Ti₄NbCu₃ intermetallic (No. 123) | MACE-MPA-0 (machine-learned potential) | lowest optical phonon at the zone centre (negative if imaginary): 79.10 cm⁻¹